{"compound": "VS2", "space_group": "Ibam", "method": "r2SCAN", "remark": "the magnetic order is undecided", "largest local moment [μB]": 0.93, "spontaneous magnetization [T]": 0.00, "energy of the lowest non-ferromagnetic order relative to the ferromagnetic state [meV per magnetic atom]": -1}
{"compound": "Li5VO2F4", "space_group": "C2/m", "method": "r2SCAN+U", "remark": "the magnetic order is undecided", "largest local moment [μB]": 1.45, "spontaneous magnetization [T]": 0.00}
{"compound": "La2Os3Al", "space_group": "R-3m", "method": "r2SCAN", "remark": "the magnetic order is undecided", "largest local moment [μB]": 0.53, "spontaneous magnetization [T]": 0.15, "absolute spin polarisation at the Fermi level [%]": 19, "energy of the lowest non-ferromagnetic order relative to the ferromagnetic state [meV per magnetic atom]": 2}
{"compound": "Sc3Tc", "space_group": "P4/mmm", "method": "r2SCAN", "largest local moment [μB]": 0.57, "spontaneous magnetization [T]": 0.00, "absolute spin polarisation at the Fermi level [%]": 0.0, "energy of the lowest non-ferromagnetic order relative to the ferromagnetic state [meV per magnetic atom]": -12}
{"compound": "Li2CrO2F", "space_group": "P-3m1", "method": "r2SCAN+U", "largest local moment [μB]": 2.41, "spontaneous magnetization [T]": 0.00, "energy of the lowest non-ferromagnetic order relative to the ferromagnetic state [meV per magnetic atom]": -53}
{"compound": "Pd7Be", "space_group": "R3", "method": "r2SCAN", "remark": "the magnetic order is undecided", "largest local moment [μB]": 0.21, "spontaneous magnetization [T]": 0.10, "absolute spin polarisation at the Fermi level [%]": 32, "energy of the lowest non-ferromagnetic order relative to the ferromagnetic state [meV per magnetic atom]": 1.3}
{"compound": "LiCrF4", "space_group": "Cmmm", "method": "r2SCAN", "remark": "the magnetic order is undecided", "largest local moment [μB]": 2.37, "spontaneous magnetization [T]": 0.55, "energy of the lowest non-ferromagnetic order relative to the ferromagnetic state [meV per magnetic atom]": 0.0}
{"compound": "ScWO4", "space_group": "Cmmm", "method": "r2SCAN+U", "largest local moment [μB]": 0.45, "spontaneous magnetization [T]": 0.00, "energy of the lowest non-ferromagnetic order relative to the ferromagnetic state [meV per magnetic atom]": -2}
{"compound": "iron mononitride", "space_group": "F-43m", "method": "HSE06", "largest local moment [μB]": 3.59, "spontaneous magnetization [T]": 0.00}
{"compound": "Lu3FeN4", "space_group": "Pmmm", "method": "r2SCAN", "largest local moment [μB]": 2.10, "spontaneous magnetization [T]": 0.00, "absolute spin polarisation at the Fermi level [%]": 0.0, "energy of the lowest non-ferromagnetic order relative to the ferromagnetic state [meV per magnetic atom]": -246.4}
{"compound": "antiperovskite Cr3PtN", "method": "PBE", "largest local moment [μB]": 1.64, "spontaneous magnetization [T]": 0.22, "absolute spin polarisation at the Fermi level [%]": 11, "energy of the lowest non-ferromagnetic order relative to the ferromagnetic state [meV per magnetic atom]": -97}
{"compound": "GdMnNiB6", "space_group": "Imm2", "method": "r2SCAN", "largest local moment [μB]": 6.98, "spontaneous magnetization [T]": 0.71, "absolute spin polarisation at the Fermi level [%]": 70, "energy of the lowest non-ferromagnetic order relative to the ferromagnetic state [meV per magnetic atom]": -28.6}